Calculated properties

Cu2AgNi (space group R-3m) was studied in WC, where its calculated band gap E_g equals 0.00 eV.

HfSi2O6 (space group C222) was studied in SevenNet-l3i5 (machine-learned potential), where its mean atomic volume equals 17.2 Å³/atom.

Within r²SCAN+D3(BJ), Mo3TaS5Se3 (space group P3m1) (+2% biaxial strain parallel to (0001)) is found to have a perpendicular strain ε_⊥ along the (0001) normal of -0.738 %.

Ga2CuNaO4 (space group P-6m2) was studied in DFT-PBEsol (remark: doubtful), where its electronic density of states near the Fermi level (within about 0.2 eV) equals 0.103 states/eV per atom.

Within DFT-PBEsol, VWCr2N2 (space group P4mm) (on the lattice of NbWCr2N2) (remark: doubtful) is found to have a calculated band gap E_g of 0.00 eV.

Within GW (G0W0 from PBEsol), TiSi2GeO8 (space group P-1) (at p = 12 GPa) is found to have a calculated band gap E_g of 4.05 eV.

A sheet of BiSbSe3 was studied in SCAN, where its conduction band minimum below the vacuum level equals 5.08 eV.

In4Ga3AlN8 (space group P3m1) (-1.5% biaxial strain in the (11-20) plane) was studied in DFT-r2SCAN, where its perpendicular strain ε_⊥ along the (11-20) normal equals 1.296 %.

Within DFT-PBE, MoK2Cl3Br3 (space group R3m) (-0.75% uniaxial strain parallel to [0001]) is found to have a cell length a of 7.341 angstrom, a unit cell dimension c of 17.62 angstrom, a mass density of 3.151 g/cc, an average nearest-neighbour interatomic distance of 2.714 angstrom, a shortest K nearest-neighbour distance of 3.591 angstrom and a maximum first-shell bond length around potassium of 3.674 angstrom.

PtNiGe2 (space group Pmn21) was studied in PBE+rVV10L, where its electronic density of states near the Fermi level (within about 0.2 eV) equals 0.314 states/eV per atom.

Within DFT-PBEsol, Hg4S3Te (space group I-42m) ((001) in-plane biaxial strain of +2.4%, no out-of-plane cell relaxation) is found to have an E(ε) − E(0) of 10.23 meV per atom and an average in-plane stress (σ_xx + σ_yy)/2 (tensile > 0) of 2.406 GPa.

CuS (space group Cccm) was studied in DFT-PBEsol, where its ΔH_f equals -0.16 eV atom⁻¹. In experiments on CuS (covellite, P63/mmc), the formation enthalpy is -53.1 kJ/mol (298.15 K).

Within DFT-PBE, PtTiSiGe (space group Pmc2_1) is found to have an electronic density of states near the Fermi level (within about 0.2 eV) of 0.621 states/eV per atom.

BiTaK2O6 (space group Fm-3m) was studied in DFT-PBE, where its mean atomic volume equals 14.0 Å³/atom.

Within DFT-r2SCAN, TiPbBa2O6 (space group Fm-3m) (at p = 5 GPa) (remark: doubtful) is found to have a calculated smallest direct gap of 2.220 eV.

wurtzite SiC (initialized in the wurtzite phase) was studied in DFT-PBEsol, where its relative energy E_rel (reference: P3m1 structure) equals 2.96 meV per atom.

Within GFN1-xTB (tight binding), SnSi4C5 (space group Imm2) (+1% biaxial strain in the (001) plane, other dimensions held) is found to have an E(ε) − E(0) of 3.228 meV per atom and an average in-plane stress (σ_xx + σ_yy)/2 (tensile > 0) of 4.350 GPa.

InScN2 (space group P3m1) was studied in DFT (LDA), where its calculated band gap E_g equals 1.60 eV.

Within DFT-r2SCAN, TaYO4 (space group P-4m2) (remark: doubtful) is found to have an average electron effective mass of 0.74 mₑ.

Within HSEsol, cuprite Cu2O (+1.2% biaxial strain parallel to (111)) is found to have a calculated band gap E_g of 2.02 eV. When unstrained Cu2O (cuprite, Pn-3m) is measured, the band gap is 2.2 eV.

Within HSEsol, GeTiO4 (space group P312) (-0.5% biaxial strain parallel to (0001)) is found to have a calculated band gap E_g of 5.66 eV.

TiZrO4 (space group P-4m2) was studied in DFT-PBE, where its mean atomic volume equals 10.9 Å³/atom.

Within DFT (LDA), W2CaBaO8 (space group I-4) (at p = 15 GPa) is found to have a harmonic average of the effective mass of holes over crystal directions of 1.652 mₑ.

Within HSEsol, SnTiBiLiO6 (space group R3) (+1.5% uniaxial strain parallel to [11-20]) is found to have a calculated smallest direct gap of 3.678 eV.